DFT results

r2SCAN+rVV10 predicts that an F atom (bonded to Si of the surface; one of 2 alike) of reacted octafluorocyclobutane (split into C4F6 (with no bond to the surface) and 2 × F (on Si)) on bare Si(100), with buckled dimers (p(2×2)) (coverage 0.85 per nm²) (remark: other products may be lower) has a d(F–Si_surf) of 1.61 angstrom and a z coordinate relative to the highest non-hydrogen atom of the slab without adsorbate of 1.2 angstrom.